An isolated 0.65 nm thick (11-20) slab of molybdenum phosphide (P-6m2, no. 187) (thickness: 4 atomic layers, adsorbate: H (ordered, top side only), coverage: 5.6 atoms/nm²) was studied in DFT (r2SCAN) (remark: magnetic here, unlike the bulk, perhaps spuriously), where its perpendicular offset Δz of H above the highest-lying atom of the film equals 0.72 angstrom and its smallest H adatom–Mo nearest-neighbour separation equals 1.96 angstrom.